According to HSE06, ZrRhSn in P-62c (r2SCAN structure) has a (ρ₀λ)_a, constant mean free path of 102 ×10⁻¹⁶ Ω m², a resistivity–mean free path product for transport along c, constant-λ approximation of 15.7 ×10⁻¹⁶ Ω m² and a product of bulk resistivity and electron mean free path ρ0λ (constant λ, conductivity averaged over directions) of 36.0 ×10⁻¹⁶ Ω m².
At the ωB97X-D3(BJ) level, the reactant complex of the gas-phase reaction Hf(CH3O)3Cp + SiH3NHSiH3 → Hf(N(SiH3)2)(CH3O)2Cp + CH3OH (singlet; second reactant: a molecular model of an imide bridge; surface modeled: silicon nitride) shows a scissile Hf–O bond distance of 1.98 angstrom, a MBO of the Hf–O bond that breaks in the reaction of 0.96, a scissile H–N bond distance of 1.02 angstrom, a MBO of the H–N bond that breaks in the reaction of 0.90, a Hf–N distance (bond formed in the reaction) of 2.41 angstrom and a MBO of the Hf–N bond that forms in the reaction of 0.30.
According to r²SCAN + transition-state theory with r²SCAN vibrations, palladium silicide (Pd2Si) in No. 189 (0.2 at.% excess Pd) (remark: this method missed its lab check on diffusion in compounds; the vibrations may not be converged with the k-points; the crystal distorts easily, so it may depend on the cell; may be far off, as the crystal is nearly unstable; a lower path may exist) has a log10 D_Si (cm²/s) at 100 °C, ∥ c, net transport, not tracer of -10.7, a log10 D_Si (cm²/s) at 300 °C, ∥ c, net transport, not tracer of -8.6, a log10 D_Si (cm²/s) at 400 °C, ∥ c, net transport, not tracer of -8.0 and an Arrhenius pre-exponential term for net Si transport diffusivity along [001], not tracer diffusivity of 2e-05 cm²/s.
According to optB88-vdW//rev-vdW-DF2, NH3* + I* → NH2* + HI* on Al-terminated Al3Ti(110) (remark: not checked against measurements) has a reaction energy for separately adsorbed reactants and products of 1.01 eV.
At the TASK level, interstitial H near the interface of GeO2 on Ge(001) (1.7 Å into the amorphous GeO2 from interface 1, bonded to 1 O at charge +1, bonded to 1 H at charge -1) (remark: one site in one model; shallow levels aren't counted; its rebonding leaves an atom further out short of a bond; the defect moves or rebonds away from this site; its depth differs with its charge) shows a stable defect charge state q from VBM to CBM of Ge of -1 e.
At the r²SCAN+rVV10 level, the reaction Ge-O + HF → Ge-F + H-O of one molecule with one Ge-O bond in non-crystalline GeO2 (at one 1.73 Å bond picked for a low transition state, with the attacked Ge bonded to 4 O, and the leaving O to 2 Ge at an angle of 130° to the bond) (remark: a learned potential made the glass; other bonds change too; the attacked bond doesn't fully break) shows a zero-point energy correction to the reaction energy (relative to the free gas and the empty glass) of 0.10 eV.
According to GGA-PBEsol, the [0001] step on the (10-10) surface of Ru in No. 194 (unreconstructed, terrace ending in a close pair of planes, one layer high, from the vicinal (6-1-50) surface with terraces 14.8 Å wide, lowest-energy edge termination in PBEsol, whose least coordinated atom is Ru with 7 neighbours) (remark: the same calculation in r2SCAN+rVV10 missed its lab check) has a formation energy per step-edge period of 1083 meV and an E_step per unit length of 255.8 meV/Å.
At the DD-PBE0 level, amorphous gallium zinc oxide (Ga:Zn = 1:5 in atomic ratio) with interstitial oxygen (at a site where it rests at charge 0 as a peroxide ion, with O bonded to Zn at 1.94 Å, Zn at 2.00 Å, and O bonded to Zn at 1.96 Å, Zn at 1.97 Å) (remark: a learned potential made the glass; not checked against measurements, and a related check on crystals missed; one site in one model) shows a (0/2-) charge transition level below the CBM of 1.59 eV and a (0/2-) charge transition level above the VBM of 2.06 eV.